Computed values

BaZn2Ga (space group R-3m) | r2SCAN | ΔHf: -0.3 eV/atom
K2SrUTe4 (space group P2/m) | r2SCAN+rVV10 | ΔHf: -1.4 eV/atom
rhombohedral RhLa2Sr (space group #160) | r2SCAN | ΔHf: -0.4 eV/atom
tetragonal PtRh2Fe3 (space group #123) | r2SCAN | ΔHf: -0.2 eV/atom
monoclinic Y2PmK3S6 (space group #12) | r2SCAN+rVV10 | ΔHf: -2.2 eV/atom
orthorhombic Cu5YS4 (space group #71) | r2SCAN | ΔHf: -0.7 eV/atom
NaAg2PO4 (space group I-42m) | r2SCAN | ΔHf: -1.6 eV/atom
rhombohedral Al4Ir2CoLa (space group #166) | r2SCAN | ΔHf: -0.8 eV/atom
tetragonal Sn13Ni4Yb7 (space group #83) | r2SCAN | ΔHf: -0.6 eV/atom
monoclinic PaScI6 (space group #12) | r2SCAN+rVV10 | ΔHf: -1.2 eV/atom
monoclinic Pd5P (space group #12) | r2SCAN | ΔHf: -0.3 eV/atom
monoclinic Sn2BiLiSe4 (space group #10) | r2SCAN+rVV10 | ΔHf: -0.6 eV/atom